Compound & Symmetry & Case & Method & Remark & Result \\
\hline
C12O12Ru4S4 & I-43m & at 4.5 GPa & HSE06 hybrid DFT & - & calculated bandgap 3.5 eV \\
Co6BSn2 & P-62m & - & PBEsol+DMFT & - & maximum long-time d-shell magnetic moment in the paramagnetic phase 0.576 μB; maximum instantaneous local moment of a d shell 1.504 μB; m*/m$_{band}$ 2.031 \\
ordered Sn$_{0.125}$Si$_{0.875}$ & No. 115 & - & GFN1-xTB (tight binding) & doubtful: the gap is so narrow that the bands may be crossed or inverted & calculated direct gap E$_{g}$,dir 0.427 eV \\
C$_{4}$H$_{6}$N$_{4}$O$_{3}$Se$_{2}$ & No. 2 & at p = 3 GPa & DD-RSH-CAM & - & calculated direct gap E$_{g}$,dir 5.533 eV \\
WSSe & No. 156 & (0001)-plane biaxial strain: +1.5%, cell clamped out of plane & rev-vdW-DF2 & - & directionally averaged hole effective mass (harmonic mean) 0.878 m0; total energy per atom referenced to zero strain 6.635 meV per atom; average in-plane normal stress (+ tensile, − compressive) 3.710 GPa \\
Ge$_{2}$Sn$_{3}$S$_{6}$Se$_{4}$ & No. 156 & - & DFT-LDA & doubtful: it includes the strain energy of another functional's geometry & formation energy per atom -0.3 eV/atom \\
CrCo$_{3}$ & No. 59 & lattice parameters set to CrRu$_{3}$ values & DFT-LDA & doubtful & DOS near E$_{F}$ (about ±0.2 eV) 1.234 states/eV per atom; spin polarization around the Fermi energy -44.35 %; largest atomic spin magnetic moment 2.036 μB \\
Mn$_{3}$Co$_{2}$ & No. 15 & - & DFT (PBEsol) & - & softest optical mode frequency at q = 0 (negative if unstable) 142.4 cm^-1 \\